Relaxed structures from a DFT study of Fe on Al's site at the Al core of the 30° Shockley partial in AlAs (F-43m)

They can include metastable forms and reference structures, such as a clean host or a free molecule. Learned potentials proposed many of the starting structures, and made any amorphous part.

The defect in the dipole's cell (Al287As288Fe, charge +1, net moment 4 μB), relaxed in r2SCAN:
576
Lattice="21.4726 -19.6914 0.9582 20.3661 19.6914 -0.876 0 0 16.0645" pbc="T T T"
As 12.512 9.417 -0.371
Al 14.847 10.233 -0.257
Al 28.767 10.236 -0.313
As 17.217 6.143 -0.201
As 24.184 6.132 -0.166
Al 19.541 6.953 -0.167
Al 26.493 6.954 -0.216
As 19.512 9.411 -0.187
As 26.463 9.407 -0.23
Al 21.833 10.225 -0.18
As 14.872 12.7 -0.24
As 21.833 12.683 -0.151
Al 17.206 13.514 -0.164
Al 24.147 13.5 -0.179
As 21.943 2.856 -0.08
Al 17.286 3.688 -0.131
Al 24.25 3.676 -0.099
As 17.268 15.977 -0.086
As 24.169 15.958 -0.106
Al 19.603 16.809 -0.057
Al 15.24 0.418 0.044
Al 22.07 0.401 0.043
As 12.995 -0.459 0.128
Al 19.9 -2.87 0.171
Al 26.892 -2.873 0.246
Al 13.015 -2.922 0.281
As 29.335 -6.961 0.394
As 31.683 -3.612 0.396
Al 10.743 -6.306 0.463
Al 31.663 -6.098 0.486
As 10.778 -3.895 0.469
As 8.401 -7.014 0.591
Al 6.101 -2.9 0.707
Al 34.036 -2.817 0.811
As 6.148 -0.427 0.845
Al 3.909 0.445 0.948
As 41.253 -0.417 1.04
Al 38.948 0.416 1.088
As 34.188 -0.365 1.171
As 4.237 2.887 1.201
Al 6.597 3.686 1.27
As 6.653 6.147 1.374
Al 34.538 3.756 1.463
As 34.583 6.203 1.505
As 32.23 3.026 1.644
Al 8.999 6.932 1.557
Al 11.345 10.26 1.615
As 11.44 2.82 1.666
As 13.706 6.139 1.713
Al 29.946 7.021 1.673
As 29.936 9.463 1.682
As 9.596 -0.613 1.755
Al 13.764 3.68 1.788
As 20.707 6.134 1.85
As 27.659 6.148 1.785
Al 23.023 6.949 1.842
Al 16.038 6.956 1.792
As 16.02 9.417 1.763
As 22.991 9.406 1.825
Al 18.348 10.231 1.817
Al 25.305 10.221 1.787
As 18.362 12.693 1.845
As 25.297 12.677 1.813
As 18.459 2.863 1.9
As 25.416 2.859 1.916
Al 20.776 3.678 1.917
Al 27.715 3.689 1.854
Al 20.686 13.511 1.866
As 20.737 15.972 1.944
Al 23.057 16.805 1.927
As 30.065 -0.435 1.973
Al 25.539 0.404 2.049
As 16.309 -0.413 2.107
As 23.242 -0.424 2.064
Al 11.786 0.405 2.055
Al 18.613 0.411 2.065
As 18.753 -16.815 2.189
Al 21.071 -15.985 2.156
As 21.141 -13.526 2.24
As 21.075 -3.692 2.188
Al 16.439 -2.869 2.213
Al 23.39 -2.878 2.197
Al 16.526 -12.684 2.3
Al 23.465 -12.708 2.252
As 16.529 -10.231 2.329
As 23.488 -10.247 2.283
Al 18.844 -9.418 2.284
Al 25.815 -9.435 2.329
As 18.82 -6.962 2.27
As 25.806 -6.974 2.303
Al 21.136 -6.149 2.255
As 14.14 -3.703 2.309
As 28.089 -3.697 2.289
Al 30.409 -2.841 2.328
Al 32.202 0.669 2.29
Al 14.181 -6.161 2.35
Al 28.133 -6.156 2.376
Al 9.563 -3.014 2.395
As 30.494 -10.281 2.474
Al 11.892 -9.444 2.464
As 11.879 -6.998 2.496
As 32.837 -6.951 2.522
Al 7.239 -6.206 2.612
Al 35.18 -6.16 2.718
As 7.253 -3.755 2.666
Al 7.498 0.416 2.733
As 35.237 -3.696 2.793
Al 37.592 -2.884 2.89
As 2.836 -0.421 2.961
Al 0.544 0.422 3.007
As 37.812 -0.428 3.085
Al 35.516 0.382 3.157
As 7.818 2.825 3.264
As 35.665 2.86 3.424
Al 33.432 7.005 3.534
Al 10.188 3.591 3.607
As 10.181 6.075 3.594
As 12.512 9.415 3.645
Al 31.141 3.83 3.688
As 31.103 6.261 3.67
Al 12.51 6.938 3.698
Al 28.776 10.25 3.706
As 14.943 2.858 3.836
As 28.889 2.862 3.849
As 17.21 6.135 3.815
Al 19.536 6.951 3.849
Al 26.499 6.962 3.796
As 19.513 9.411 3.828
As 26.469 9.418 3.786
Al 14.847 10.231 3.76
Al 21.834 10.229 3.835
As 14.869 12.697 3.777
Al 24.161 13.512 3.836
As 21.949 2.859 3.936
Al 17.275 3.677 3.889
Al 24.255 3.68 3.915
As 24.19 6.137 3.851
As 21.843 12.691 3.864
Al 17.202 13.509 3.856
As 17.26 15.971 3.939
As 24.214 15.977 3.907
Al 28.994 0.388 4.018
Al 19.591 16.804 3.964
As 19.797 -0.417 4.07
As 26.694 -0.423 4.081
Al 15.085 0.411 4.081
Al 22.095 0.405 4.063
As 22.221 -16.809 4.157
Al 17.602 -15.987 4.212
Al 24.552 -15.981 4.172
As 17.608 -3.693 4.218
As 24.572 -3.698 4.225
Al 19.914 -2.872 4.189
As 12.747 -0.426 4.192
As 17.669 -13.524 4.291
As 24.626 -13.522 4.263
Al 19.985 -12.702 4.256
Al 26.96 -12.709 4.33
As 20 -10.241 4.289
As 26.994 -10.243 4.35
Al 15.376 -9.423 4.349
Al 22.321 -9.426 4.288
As 15.354 -6.971 4.342
As 22.304 -6.966 4.271
Al 24.628 -6.156 4.298
Al 17.662 -6.149 4.28
Al 12.957 -2.88 4.302
Al 26.892 -2.873 4.264
As 13.069 -10.247 4.439
As 29.343 -6.951 4.406
As 31.704 -3.592 4.394
Al 29.329 -9.429 4.457
Al 10.687 -6.144 4.488
Al 31.672 -6.085 4.495
As 10.644 -3.654 4.5
As 8.393 -6.99 4.61
Al 6.172 -2.898 4.718
Al 34.085 -2.858 4.806
As 6.432 -0.432 4.812
Al 4.09 0.415 4.934
Al 32.288 0.671 4.889
As 41.222 -0.423 5.074
Al 38.935 0.419 5.125
As 34.431 -0.443 5.205
As 4.265 2.871 5.207
Al 6.613 3.677 5.269
As 6.662 6.141 5.378
Al 34.576 3.77 5.455
As 34.598 6.213 5.521
Al 9.003 6.933 5.566
Al 11.345 10.262 5.628
As 11.396 2.79 5.707
As 32.292 3 5.664
As 13.694 6.121 5.733
Al 29.949 7.018 5.694
As 29.937 9.46 5.702
Al 13.739 3.655 5.814
Al 27.717 3.69 5.838
As 27.66 6.149 5.798
Al 16.029 6.945 5.808
As 16.017 9.408 5.778
As 22.988 9.406 5.841
Al 18.346 10.225 5.833
Al 25.302 10.218 5.802
As 25.291 12.672 5.834
As 18.462 2.864 5.913
As 25.419 2.86 5.93
Al 20.777 3.68 5.929
As 20.706 6.136 5.864
Al 23.022 6.95 5.855
As 18.364 12.687 5.861
Al 20.688 13.51 5.879
Al 23.063 16.81 5.93
As 30.302 -0.357 6.019
Al 18.622 0.411 6.049
As 20.743 15.971 5.953
As 16.326 -0.419 6.06
As 23.251 -0.421 6.094
Al 25.551 0.405 6.074
As 18.751 -16.811 6.203
Al 21.07 -15.98 6.173
As 21.079 -3.689 6.212
Al 16.438 -2.874 6.213
Al 23.395 -2.876 6.216
As 21.141 -13.52 6.256
Al 16.539 -12.677 6.314
Al 23.464 -12.697 6.269
As 23.492 -10.237 6.299
Al 18.849 -9.414 6.303
Al 25.821 -9.424 6.347
As 18.822 -6.958 6.292
As 25.82 -6.96 6.319
Al 14.184 -6.167 6.349
Al 21.139 -6.146 6.274
As 14.14 -3.711 6.286
As 28.125 -3.67 6.297
Al 30.449 -2.8 6.33
Al 11.656 0.391 6.274
As 16.534 -10.225 6.35
Al 11.893 -9.45 6.445
As 11.882 -7.005 6.442
Al 28.15 -6.137 6.389
As 30.496 -10.279 6.486
As 32.836 -6.948 6.535
Al 7.232 -6.215 6.641
Al 9.534 -3.01 6.633
Al 35.182 -6.172 6.741
As 7.229 -3.769 6.72
As 35.239 -3.708 6.823
Al 37.591 -2.885 6.917
As 2.87 -0.414 6.911
Al 0.574 0.424 6.986
Al 7.365 0.441 6.956
As 37.809 -0.425 7.14
Al 35.537 0.453 7.194
As 9.538 -0.604 7.255
As 7.779 2.86 7.301
As 35.685 2.902 7.443
Al 33.433 7.018 7.544
Al 10.164 3.609 7.637
As 10.172 6.088 7.612
Al 31.126 3.772 7.665
As 31.121 6.216 7.68
Al 12.506 6.942 7.714
As 12.511 9.418 7.66
Al 28.766 10.238 7.721
As 14.965 2.86 7.849
As 17.215 6.144 7.831
Al 26.492 6.953 7.809
As 19.511 9.412 7.846
As 26.462 9.407 7.801
Al 14.849 10.226 7.777
As 14.876 12.69 7.797
As 28.868 2.89 7.863
Al 17.284 3.689 7.901
Al 24.251 3.679 7.927
As 24.183 6.134 7.866
Al 19.539 6.955 7.865
Al 21.831 10.226 7.852
As 21.832 12.685 7.883
Al 17.209 13.507 7.872
Al 24.146 13.501 7.854
As 24.168 15.96 7.927
Al 29.062 0.446 7.98
As 21.944 2.857 7.951
As 17.274 15.97 7.955
Al 19.61 16.806 7.981
As 19.764 -0.413 8.09
As 26.766 -0.413 8.083
Al 15.237 0.418 8.076
Al 22.073 0.403 8.079
As 22.23 -16.808 8.166
Al 17.63 -15.974 8.234
Al 24.562 -15.982 8.177
As 17.591 -3.686 8.235
As 24.592 -3.687 8.24
Al 19.902 -2.868 8.204
As 12.992 -0.459 8.16
As 17.678 -13.515 8.309
As 24.63 -13.523 8.27
Al 19.994 -12.695 8.275
Al 26.966 -12.718 8.34
As 20.008 -10.236 8.306
Al 22.328 -9.42 8.305
As 22.315 -6.961 8.287
Al 17.652 -6.144 8.297
Al 24.639 -6.147 8.313
Al 13.014 -2.922 8.313
Al 26.917 -2.869 8.273
As 26.996 -10.25 8.363
Al 15.367 -9.417 8.365
As 15.339 -6.961 8.361
As 29.34 -6.954 8.422
As 31.688 -3.605 8.413
As 13.05 -10.223 8.455
Al 29.329 -9.433 8.472
Al 10.742 -6.306 8.496
Al 31.669 -6.099 8.514
As 10.777 -3.895 8.501
As 8.4 -7.013 8.625
Al 6.1 -2.899 8.74
Al 34.053 -2.887 8.821
As 6.148 -0.426 8.88
Al 3.909 0.446 8.984
As 41.285 -0.422 9.085
Al 38.993 0.42 9.139
As 34.325 -0.422 9.159
As 4.235 2.888 9.233
Al 6.596 3.687 9.303
As 6.653 6.147 9.406
Al 34.604 3.777 9.483
As 34.593 6.216 9.534
Al 8.999 6.932 9.589
Al 11.344 10.258 9.646
As 11.439 2.82 9.698
As 32.279 3.048 9.701
As 13.705 6.14 9.745
Al 29.95 7.012 9.697
As 29.938 9.455 9.711
As 9.595 -0.613 9.787
Al 32.284 0.664 9.77
Al 13.763 3.681 9.82
As 27.659 6.153 9.813
Al 16.037 6.955 9.826
As 16.02 9.416 9.8
Al 25.303 10.221 9.817
As 25.296 12.677 9.845
As 18.456 2.863 9.931
As 25.414 2.86 9.941
Al 20.773 3.68 9.946
Al 27.705 3.699 9.873
As 20.705 6.136 9.881
Al 23.02 6.951 9.872
As 22.99 9.408 9.857
Al 18.348 10.229 9.852
As 18.362 12.691 9.883
Al 20.686 13.51 9.901
As 20.738 15.971 9.983
Al 23.058 16.805 9.963
As 16.305 -0.413 10.138
As 23.267 -0.419 10.09
As 30.175 -0.412 10.084
Al 11.785 0.405 10.088
Al 18.608 0.411 10.094
Al 25.572 0.406 10.07
As 18.767 -16.81 10.225
Al 21.085 -15.98 10.191
As 21.083 -3.688 10.219
Al 16.438 -2.869 10.245
Al 23.4 -2.874 10.227
As 21.147 -13.52 10.273
Al 16.541 -12.677 10.331
Al 23.471 -12.703 10.285
As 23.494 -10.241 10.315
Al 18.849 -9.414 10.316
As 18.824 -6.958 10.301
As 25.817 -6.964 10.336
Al 21.141 -6.144 10.286
As 14.139 -3.704 10.341
As 28.116 -3.678 10.322
As 16.534 -10.226 10.36
Al 25.822 -9.428 10.361
Al 14.18 -6.162 10.382
Al 28.147 -6.146 10.409
Al 9.562 -3.014 10.427
Al 30.454 -2.866 10.381
As 30.493 -10.28 10.505
Al 11.893 -9.446 10.494
As 11.879 -6.999 10.527
As 32.835 -6.951 10.555
Al 7.238 -6.204 10.644
As 7.252 -3.754 10.698
Al 35.181 -6.172 10.753
As 35.235 -3.707 10.831
Al 7.499 0.416 10.767
Al 37.59 -2.889 10.924
As 2.84 -0.422 11.001
As 37.81 -0.427 11.114
Al 0.551 0.422 11.056
Al 35.54 0.44 11.192
As 7.818 2.826 11.296
As 35.683 2.895 11.469
Al 10.188 3.591 11.64
As 10.181 6.075 11.626
Al 33.436 7.003 11.568
Al 31.101 3.812 11.74
As 31.109 6.243 11.692
Al 12.51 6.938 11.731
As 12.511 9.415 11.678
Al 28.776 10.249 11.733
As 17.21 6.135 11.849
Al 26.495 6.965 11.826
As 26.468 9.419 11.816
Al 14.845 10.233 11.796
As 14.865 12.702 11.818
As 14.943 2.858 11.868
As 28.855 2.884 11.884
Al 17.275 3.677 11.921
Al 24.249 3.682 11.942
As 24.188 6.138 11.879
Al 19.536 6.951 11.883
As 19.513 9.41 11.862
Al 21.834 10.228 11.869
As 21.844 12.689 11.898
Al 17.199 13.512 11.891
Al 24.162 13.51 11.869
As 24.216 15.975 11.941
As 21.945 2.859 11.963
As 17.252 15.975 11.977
Al 19.587 16.804 12
As 19.796 -0.418 12.095
As 26.724 -0.417 12.104
Al 15.084 0.411 12.113
Al 22.093 0.405 12.081
Al 29.016 0.436 12.099
As 22.223 -16.809 12.195
Al 24.554 -15.981 12.208
As 17.608 -3.694 12.249
Al 19.914 -2.872 12.218
As 12.746 -0.427 12.224
Al 17.628 -15.974 12.251
As 17.675 -13.515 12.326
As 24.626 -13.522 12.296
Al 19.992 -12.696 12.29
As 20.004 -10.236 12.321
Al 22.325 -9.422 12.32
As 22.308 -6.962 12.302
Al 24.633 -6.152 12.33
Al 17.662 -6.149 12.311
As 24.581 -3.692 12.256
Al 12.956 -2.881 12.334
Al 26.904 -2.872 12.3
Al 26.959 -12.71 12.363
As 26.992 -10.245 12.382
Al 15.375 -9.424 12.381
As 15.353 -6.971 12.373
As 29.337 -6.957 12.442
As 13.068 -10.25 12.469
Al 29.327 -9.434 12.49
Al 10.687 -6.145 12.52
Al 31.667 -6.103 12.536
As 10.644 -3.655 12.532
As 31.693 -3.613 12.453
As 8.393 -6.991 12.639
Al 6.173 -2.898 12.752
Al 34.064 -2.862 12.832
As 6.435 -0.432 12.846
Al 4.094 0.414 12.971
As 34.322 -0.417 13.118
As 41.2 -0.422 13.111
Al 38.906 0.418 13.175
As 4.266 2.871 13.241
Al 6.614 3.676 13.302
As 6.662 6.14 13.41
Al 34.57 3.783 13.507
Fe 32.25 0.67 13.573
As 34.595 6.223 13.559
Al 9.003 6.932 13.599
As 11.396 2.79 13.74
As 32.267 3.047 13.704
Al 29.947 7.017 13.722
As 29.936 9.459 13.726
Al 11.345 10.26 13.663
Al 13.74 3.655 13.847
As 13.694 6.121 13.765
As 27.654 6.157 13.828
Al 16.029 6.946 13.842
As 16.017 9.409 13.812
Al 25.303 10.217 13.835
As 18.463 2.862 13.944
Al 27.692 3.703 13.891
As 20.707 6.134 13.896
Al 23.023 6.948 13.888
As 22.99 9.404 13.873
Al 18.346 10.226 13.866
As 18.363 12.688 13.893
As 25.292 12.671 13.867
Al 20.688 13.509 13.911
As 25.402 2.859 13.957
Al 20.778 3.678 13.961
As 20.743 15.971 13.986
Al 23.063 16.809 13.962
As 16.326 -0.42 14.091
As 23.235 -0.424 14.11
As 30.181 -0.408 14.109
Al 18.623 0.41 14.078
Al 25.53 0.403 14.088
As 18.748 -16.814 14.247
Al 21.068 -15.982 14.212
As 21.076 -3.691 14.241
Al 16.438 -2.875 14.244
Al 23.391 -2.878 14.245
As 21.138 -13.523 14.291
Al 23.461 -12.7 14.303
As 23.488 -10.241 14.332
Al 18.848 -9.414 14.336
As 18.821 -6.959 14.323
Al 21.137 -6.148 14.306
As 14.14 -3.712 14.318
As 28.102 -3.691 14.34
Al 11.658 0.391 14.307
Al 16.539 -12.674 14.351
As 16.533 -10.223 14.383
Al 25.816 -9.431 14.38
As 25.81 -6.97 14.353
Al 14.184 -6.168 14.381
Al 28.138 -6.154 14.427
Al 30.426 -2.84 14.398
As 30.495 -10.281 14.519
Al 11.892 -9.451 14.478
As 11.881 -7.006 14.473
As 32.833 -6.952 14.574
Al 7.234 -6.216 14.672
Al 9.536 -3.01 14.665
Al 35.171 -6.15 14.776
As 7.231 -3.771 14.752
As 35.212 -3.68 14.866
Al 37.567 -2.872 14.948
As 2.864 -0.414 14.943
Al 0.565 0.421 15.019
Al 7.368 0.441 14.989
As 37.707 -0.408 15.16
Al 35.391 0.444 15.235
As 9.54 -0.605 15.288
As 7.781 2.86 15.334
As 35.653 2.893 15.487
As 10.173 6.088 15.645
Al 33.422 7.017 15.588
Al 10.166 3.61 15.67
Al 31.099 3.791 15.725
As 31.103 6.234 15.715
Al 12.507 6.942 15.747
As 14.967 2.86 15.881
As 28.842 2.884 15.891
Al 28.956 0.429 16.036
As 19.761 -0.415 16.119
As 26.678 -0.424 16.11
As 22.229 -16.811 16.201
Al 24.561 -15.984 16.211
Al 17.602 -15.983 16.27
As 17.668 -13.522 16.344
As 24.628 -13.525 16.303
Al 19.984 -12.702 16.308
As 20.002 -10.242 16.338
Al 22.322 -9.427 16.338
As 22.305 -6.968 16.319
Al 24.628 -6.156 16.346
Al 17.651 -6.145 16.329
As 17.589 -3.687 16.267
As 24.572 -3.698 16.272
Al 26.964 -12.721 16.373
As 26.993 -10.254 16.396
Al 15.364 -9.417 16.4
As 15.337 -6.962 16.393
As 13.047 -10.223 16.489
Al 29.327 -9.438 16.505
